First-principles data

formula	case	functional	remark	segregation energy from a substitutional site in bulk Ru (negative if bound) (most stable site) [eV]
hcp Ru (11-22)[1-100] symmetric tilt grain boundary containing In	one solute per 0.95 nm² of boundary area	r2SCAN meta-GGA	this method missed its lab check	-0.59
S-doped coincidence interface between Ru(0001) and Ti(0001)	A = 1.01 nm² per solute, coincidence lattice of 16:13 surface meshes, azimuthal rotation 13.9°, Ti strained by 2.2% and 2.2%	r2SCAN meta-GGA	not checked against measurements; an idealized interface, with no sites tried inside the Ti	-2.90